First-principles data

* O at the Σ9 (114)[1-10] symmetric tilt grain boundary in fcc Cu, 0.92 solute atoms per nm²: RPBE (remark: the same calculation in r2SCAN missed its lab check; a lower structure may exist) most negative segregation energy among the sites, from the most stable site in bulk Cu (negative = attractive) -0.57 eV